Crystal	Space group	Functional	Result	experimental value
LiLaAl3	I4mm	DFT (r2SCAN)	heat of formation -0.35 eV atom⁻¹	-
orthorhombic PbI2 (lead iodide)	Cmce, orthorhombic	DFT-PBE	crystal density 5.05 g/cm^3; formation energy ΔEcp relative to the most competing phases -674 meV/atom; cohesive energy per atom 2.53 eV atom⁻¹	PbI2 (2H, P-3m1): density 6.16 g/cm³; PbI2 (P-3m1): cohesive energy 1.97 eV per atom
tetragonal Cs2PtH2 (cesium platinum hydride)	I4/mmm, tetragonal	hybrid DFT (HSE06)	calculated band gap 2.35 eV	-
Cu2WO4	Fmm2	r²SCAN with spin-orbit coupling	valley splitting at the valence band maximum (r2SCAN) 0.000 meV	-
cubic Ag3VS4 (silver vanadium sulfide)	P-43m, cubic	DFT-PBEsol	lower of the donor d fraction at the top of the valence band and the acceptor d fraction at the bottom of the conduction band 28 %	-
tetragonal KBrF2	P4/mmm, tetragonal	r²SCAN+rVV10	crystal density 3.17 g/cm^3; formation energy ΔEcp relative to the most competing phases 47 meV/atom; cohesive energy per atom 2.88 eV atom⁻¹	-
rhombohedral Rb3SBr	R3c, rhombohedral	DFT (r2SCAN)	heat of formation -1.45 eV atom⁻¹	-
orthorhombic KCu2F5 (potassium copper fluoride)	Pmc2_1, orthorhombic	DFT (r2SCAN)	net spin moment 0.00 μ_B/atom	-
orthorhombic intermetallic HfPtAl	Pnma, orthorhombic	DFT-PBE	crystal density 12.54 g/cm^3; formation energy ΔEcp relative to the most competing phases 30 meV/atom; cohesive energy per atom 6.13 eV atom⁻¹; density of states at the Fermi energy 0.52 per eV per atom	-
ε-FeSi	P2_13, cubic	DFT (r2SCAN)	mean atomic volume 11.0 Å³/atom	-
Ta2Ni3Si Laves phase	-	DFT (r2SCAN)	K0 240 GPa	-
Sc2CoGa8	P4/mmm	DFT (r2SCAN)	modulus of rigidity (G) 53.9 GPa; Young's modulus 136 GPa	-
rhombohedral K3P7 (potassium phosphide)	R3m, rhombohedral	HSEsol	calculated smallest direct gap 2.18 eV; crystal density 1.81 g/cm^3; formation energy ΔEcp relative to the most competing phases 101 meV/atom	-
tetragonal intermetallic ThIn	P4/mmm, tetragonal	DFT (r2SCAN)	net spin moment 0.00 μ_B/atom	-
tetragonal TlInTe2	-	DFT-PBE	net spin moment 0.00 μ_B/atom	-
LiAuI2	I-42d	DFT-PBE	mean atomic volume 34.1 Å³/atom	-